DFT results

compound, symmetry, method, "theoretical direct gap Eg,dir [eV]"
SiCN2, Pmn21, DFT-PBEsol, 2.287